Calculations on the BaMgO2(010) surface (Pnma) (5.2 Å film) with HSE06 yield a computed Eg (direct) of 3.136 eV.

With rev-vdW-DF2, we obtain for Y_{Sr} in SrGaSi (I41md) (1 in 10) (remark: doubtful: it includes the strain energy of another functional's geometry) a ΔE_sub of -0.52 eV.

Calculations on the BaCaAu2(110) surface (Fm-3m) (10.7 Å film) with HSE06 (remark: doubtful: it includes the strain energy of another functional's geometry) yield a surface energy of 0.31 J/m^2.

Calculations on the Sr2NH(11-20) surface (R-3m) (13.2 Å film) with HISS yield a computed E_gap of 1.80 eV.